YScAs<sub>2</sub> (P4/mmm) / PW91 / formation energy from the elements -1.5 eV atom⁻¹
Hf2PtNiGe2 (P-4m2), +1% biaxial strain in the (001) plane / DFT (PBEsol) / volume per atom 18 A^3/atom
CdHg<sub>3</sub>S<sub>2</sub>Se<sub>2</sub> (P3m1) / PET-OMAD-S (machine-learned potential) / elastic stiffness coefficient c<sub>44</sub> 11.81 GPa
rutile-type VF<sub>2</sub> / DFT (PBE) / minimum optical phonon frequency ω<sub>min</sub> at the Γ point (imaginary modes negative) 66.13 1/cm